DFT results

compound & space group & experiment & method & result \\
\hline
ScTeSe4 & C2/m, #12 & - & r²SCAN+rVV10 & ρ 5.23 g cm⁻³; signed distance to the hull of all other phases (positive above) 109 meV/atom; crystal binding energy relative to isolated atoms 3.63 eV/atom; density of states at the Fermi level 0.45 per eV per atom \\
KBaAsO4 & Pnma, #62 & - & r²SCAN+rVV10 & ρ 4.52 g cm⁻³; signed distance to the hull of all other phases (positive above) -16 meV/atom; crystal binding energy relative to isolated atoms 4.87 eV/atom \\
Ti2Sn & P-62m, #189 & - & r²SCAN & ρ 6.24 g cm⁻³; signed distance to the hull of all other phases (positive above) 89 meV/atom; crystal binding energy relative to isolated atoms 4.50 eV/atom; density of states at the Fermi level 0.65 per eV per atom \\
BiAs & R3m & - & rev-vdW-DF2 & ρ 8.33 g cm⁻³; signed distance to the hull of all other phases (positive above) -28 meV/atom; density of states at the Fermi level 0.04 per eV per atom \\
Sc8FeCu2 & C2/m & - & r²SCAN+rVV10 & ρ 4.15 g cm⁻³; signed distance to the hull of all other phases (positive above) 26 meV/atom; crystal binding energy relative to isolated atoms 4.37 eV/atom; density of states at the Fermi level 0.38 per eV per atom \\
VSe2I2 & C2/m, #12 & - & r²SCAN+rVV10 & ρ 5.22 g cm⁻³; signed distance to the hull of all other phases (positive above) 45 meV/atom; crystal binding energy relative to isolated atoms 3.15 eV/atom \\
WMo8 & I4/mmm, #139 & - & r²SCAN & ρ 11.20 g cm⁻³; signed distance to the hull of all other phases (positive above) 5 meV/atom; crystal binding energy relative to isolated atoms 5.89 eV/atom; density of states at the Fermi level 0.56 per eV per atom \\
Mn3Cr2Si3O12 garnet & - & - & r²SCAN+U & ρ 4.43 g cm⁻³; signed distance to the hull of all other phases (positive above) 14 meV/atom \\
Fe6GaAl5 & C2/m & - & r²SCAN & ρ 5.87 g cm⁻³; signed distance to the hull of all other phases (positive above) 64 meV/atom; crystal binding energy relative to isolated atoms 4.23 eV/atom; density of states at the Fermi level 0.46 per eV per atom \\
ZrTaSb & I4/mmm, #139 & - & GGA-PBEsol & ρ 10.62 g cm⁻³; signed distance to the hull of all other phases (positive above) 30 meV/atom; density of states at the Fermi level 0.48 per eV per atom \\
Y5Ni2 & C2/c, #15 & - & r²SCAN & ρ 5.20 g cm⁻³; signed distance to the hull of all other phases (positive above) 6 meV/atom; crystal binding energy relative to isolated atoms 4.50 eV/atom; density of states at the Fermi level 1.12 per eV per atom \\
AuCu3-type YSn3 & Pm-3m, #221 & - & r²SCAN & ρ 7.12 g cm⁻³; signed distance to the hull of all other phases (positive above) 80 meV/atom; crystal binding energy relative to isolated atoms 3.85 eV/atom; density of states at the Fermi level 0.60 per eV per atom \\
La16CuO16Se3S8 & Cm, #8 & - & r²SCAN & ρ 5.56 g cm⁻³; signed distance to the hull of all other phases (positive above) 50 meV/atom; crystal binding energy relative to isolated atoms 6.37 eV/atom \\
AgMg15Si16O48 & Cmm2, #35 & - & r²SCAN & ρ 4.26 g cm⁻³; signed distance to the hull of all other phases (positive above) 263 meV/atom; crystal binding energy relative to isolated atoms 5.73 eV/atom \\
SrZrTeO6 & P312, #149 & - & r²SCAN+rVV10 & ρ 5.06 g cm⁻³; signed distance to the hull of all other phases (positive above) 33 meV/atom; crystal binding energy relative to isolated atoms 5.64 eV/atom \\
Sc3Ir4Zn & P4/mmm, #123 & - & DFT-LDA & ρ 13.35 g cm⁻³; signed distance to the hull of all other phases (positive above) 0 meV/atom; density of states at the Fermi level 0.26 per eV per atom \\
Zr10Al3Sb3 & P-62m, #189 & - & r²SCAN+rVV10 & ρ 6.55 g cm⁻³; signed distance to the hull of all other phases (positive above) 32 meV/atom; crystal binding energy relative to isolated atoms 5.62 eV/atom; density of states at the Fermi level 0.45 per eV per atom \\
ScRuH3 & Pm-3m, #221 & - & r²SCAN+rVV10 & ρ 5.77 g cm⁻³; crystal binding energy relative to isolated atoms 4.01 eV/atom; density of states at the Fermi level 0.423 per eV per atom \\
SrRuB & P4/nmm, #129 & - & r²SCAN & ρ 4.63 g cm⁻³; crystal binding energy relative to isolated atoms 5.09 eV/atom \\
Li2B2Se5 & C2/c, #15 & - & r²SCAN+rVV10 & ρ 4.34 g cm⁻³; signed distance to the hull of all other phases (positive above) -26 meV/atom; crystal binding energy relative to isolated atoms 3.88 eV/atom \\
NaBaIrH6 & F-43m, #216 & - & r²SCAN & ρ 5.04 g cm⁻³; signed distance to the hull of all other phases (positive above) -28 meV/atom; crystal binding energy relative to isolated atoms 3.32 eV/atom \\
Cs2ZrO3 (cesium zirconate) & Cmcm, #63 & density = 5.2 g/cm³ (orthorhombic, theoretical (X-ray) density) & r²SCAN & ρ 5.15 g cm⁻³; signed distance to the hull of all other phases (positive above) -70 meV/atom; crystal binding energy relative to isolated atoms 5.26 eV/atom \\
Dy2CdTe4 & Fd-3m & - & r²SCAN & ρ 6.33 g cm⁻³; signed distance to the hull of all other phases (positive above) 18 meV/atom \\
FeCo5 & Cmmm, #65 & - & revTPSS & ρ 9.16 g cm⁻³; density of states at the Fermi level 0.88 per eV per atom \\
BiAlTeO6 & P-31c, #163 & - & r²SCAN+rVV10 & ρ 6.87 g cm⁻³; signed distance to the hull of all other phases (positive above) 2 meV/atom; crystal binding energy relative to isolated atoms 4.78 eV/atom \\
Sc31TaAg32 & Im-3m, #229 & - & GGA-PBEsol & ρ 6.77 g cm⁻³; signed distance to the hull of all other phases (positive above) 29 meV/atom; density of states at the Fermi level 0.74 per eV per atom \\
Bi7ScV24O72 & C2, #5 & - & r²SCAN & ρ 4.11 g cm⁻³; signed distance to the hull of all other phases (positive above) 54 meV/atom; crystal binding energy relative to isolated atoms 5.55 eV/atom \\
Y4Rh9Si5 & R-3m & - & r²SCAN & ρ 8.05 g cm⁻³; signed distance to the hull of all other phases (positive above) 27 meV/atom; crystal binding energy relative to isolated atoms 6.00 eV/atom; density of states at the Fermi level 0.44 per eV per atom \\
Y16HfZr15O56 & R-3m, #166 & - & r²SCAN & ρ 5.56 g cm⁻³; signed distance to the hull of all other phases (positive above) 53 meV/atom; crystal binding energy relative to isolated atoms 7.37 eV/atom \\
Hf7Zn6 & I4/mmm, #139 & - & r²SCAN & ρ 11.60 g cm⁻³; signed distance to the hull of all other phases (positive above) 8 meV/atom; crystal binding energy relative to isolated atoms 4.33 eV/atom; density of states at the Fermi level 0.31 per eV per atom \\
Zn8(SO)(O2)7 & R3, #146 & - & r²SCANh & ρ 5.48 g cm⁻³; signed distance to the hull of all other phases (positive above) 524 meV/atom \\
BaAgScTe3 & Cmcm, #63 & - & r²SCAN & ρ 6.01 g cm⁻³; signed distance to the hull of all other phases (positive above) 24 meV/atom; crystal binding energy relative to isolated atoms 3.97 eV/atom \\